BaSrAl4S4Se4 in C222 | PBEsol+D3(BJ) | E_mix (ref. BaAl2S2Se2 and SrAl2S2Se2, both Cccm): 3.085 meV per atom